First-principles data

compound, symmetry, system, experiment, functional, result
ZnP2, Pna21, -, ZnP2 (phase not stated): formation enthalpy -24.3 kcal/mol (298 K), r2SCAN, formation energy from the elements -0.33 eV atom⁻¹
Ca3In2O6, I4/mmm, -, -, HSE06, formation energy from the elements -2.21 eV atom⁻¹
CsK2MnSe4, I-42m, ferromagnetic alignment, -, r2SCAN, V/N 36.9 Å³ per atom
MgCu2GeTe4, Pmm2, -, -, PBEsol+D3(BJ), N(E) within ~0.4 eV of EF 0.270 states/eV per atom
Y4AsSb2Se, P2/m, -, -, PET-MAD-S 1.6 (machine-learned potential), G_VRH 42.07 GPa; modulus of elasticity (Hill average) 103.9 GPa; νH 0.234; longitudinal wave speed cL in a polycrystal 4.582 km/s; shear sound speed (polycrystalline) 2.698 km/s; ΘD (elastic) 296.6 K
CCl2F3I, Cmce, uniaxial [001] strain of -2.4%, -, r2SCAN+D3(BJ)-ATM, direction-averaged hole mass mh (harmonic mean) 1.441 mₑ; total energy per atom referenced to zero strain 0.289 meV/atom; σ_uniaxial (tensile > 0) -0.148 GPa
BeMnS2, I-42d, -, -, WC, V/N 16.7 Å³ per atom
NpSi2, C2/c, uniaxial [010] strain of +1.2%, -, PBEsol, N(E) within ~0.4 eV of EF 1.843 states/eV per atom; maximum spin magnetic moment on a single atom 3.328 μ_B; total energy per atom referenced to zero strain 1.927 meV/atom; σ_uniaxial (tensile > 0) 2.593 GPa